| Compound | Symmetry | Method | Density of electronic states g(E) within roughly 0.4 eV on either side of the Fermi level [states/eV per atom] |
|---|---|---|---|
| RhCo3Al4 | P4/mmm | WC | 0.457 |
| AgIn6Bi | P4/mmm | GGA-PBEsol | 0.414 |